crystal, space group, theory, atomic volume [Å³/atom]
orthorhombic Rb3AgSi4, "Pmmn, #59", r2SCAN, 32.2